Computed values

Within PET-MAD-S 1.6 (machine-learned potential), PbGe3Sn8S8Te2Se2 in No. 8 (remark: doubtful: the cell and its end members may not have kept one structure) is found to have an energy of mixing from Pb2Sn4S4TeSe and Ge2Sn4S4TeSe in the Cm structure of -0.972 meV/atom. Within PET-MAD-S 1.6 (machine-learned potential), Pb3GeSn8S8Te2Se2 in No. 8 (remark: doubtful: the cell and its end members may not have kept one structure) is found to have an energy of mixing from Pb2Sn4S4TeSe and Ge2Sn4S4TeSe in the Cm structure of 3.532 meV/atom.